Crystal  Space group  System  Functional  Remark  Result  measured
KSrZrNbO₆  P4/nmm, No. 129  +2.25% (001) biaxial strain, out-of-plane dimension fixed  r2SCAN meta-GGA  doubtful  hole effective mass (harmonic mean over directions) 1.669 m_0  -
SbVS₄  P6̄m2, No. 187  -  DFT-LDA  -  density of states within about 0.2 eV of the Fermi energy 0.716 states/eV per atom; spin polarisation near the Fermi level -17.15 %; largest atomic spin magnetic moment 0.350 μB  -
Ga₅AlN₆  P3m1, No. 156  in the In₅AlN₆ lattice  GGA-PBEsol  -  avg. NN distance rNN 2.105 Å; average Ga-site bond length (4 nearest neighbors) 2.126 Å  -
hexagonal chromium disilicide  -  (0001) biaxial strain, ε = -2.25%  r2SCAN meta-GGA  -  computed smallest valence-to-conduction band gap at the same k-point 0.911 eV  unstrained CrSi2 (P6222): smallest direct gap = 0.67 eV (optical absorption)